formula & case & method & donor level below the CBM [eV] & acceptor charge transition level referenced to the VBM [eV] & depth of the defect's deepest level from the nearer band edge [eV] & defect PL peak position [eV] & classical carrier capture barrier ΔEb [eV] \\
\hline
n = 3 Ruddlesden–Popper Sr4Ti3O10 & aluminum substitutional on titanium & r2SCAN, against HSE06's band edges & 2.87 & 0.59 & 0.59 & 1.60 & 0.54 \\